At the DFT-r2SCAN level, the neutral point defect Ru_Ga (11-fold site) in URuGa5 (space group #123) (28 atoms per supercell) shows a DOS within ~0.4 eV of EF of 0.608 states/eV per atom, a total spin magnetic moment of the cell of 0.004 μB and a largest local spin magnetic moment μ_spin of 2.070 μB.
At the DFT-r2SCAN level, the neutral point defect V_Pd (site 1 of 5) in Pd12In3Sb (space group #123) (32 atoms per supercell) shows an average outward displacement of the defect's nearest neighbors of -0.029 Å and a maximum host-atom displacement of 0.049 Å.
According to DFT-PBEsol, the (100) surface of PtAgCu2 (space group #139) (4.0 Å thick layer) has a γ_surf of 1.58 J/m2.
According to HISS, Zn substituting for Al in YAlO3 (space group Pnma) (1 in 8) has a calculated widest gap in the density of states around EF of 6.854 eV, a calculated occupied-unoccupied gap of 1.327 eV, a total spin magnetic moment of the cell of 1 μB and a largest local spin magnetic moment μ_spin of 0.201 μB.